crystal & symmetry & system & functional & result \\
\hline
HgCd4Se5 & R3m, #160 & free carriers (electrons) & HSE06 + spin-orbit coupling & (PF/τ)_max (300 K) 1.1 ×10¹⁰ W/(m K² s); (PF/τ)_max (600 K) 3.1 ×10¹⁰ W/(m K² s); (PF/τ)_max (900 K) 5.5 ×10¹⁰ W/(m K² s) \\
SrV4O9 & P4/n, #85 & - & r2SCAN+U & net magnetization 0.0 μB/atom \\
Ti3SnO8 & Immm, #71 & Sn 3d photoelectron line, reference: white tin, in space group 141 & r2SCAN & BE relative to the VBM 484.51 eV; binding energy shift ΔEB -0.39 eV; initial-state shift -1.93 eV; screening correction to the initial-state core-level shift 1.53 eV \\
TaON & C2/m & at 300 K & r2SCAN & frequency ω at which the normalized cumulative κL reaches 50% 58 cm⁻¹; frequency ω at which the normalized cumulative κL reaches 90% 223 cm⁻¹ \\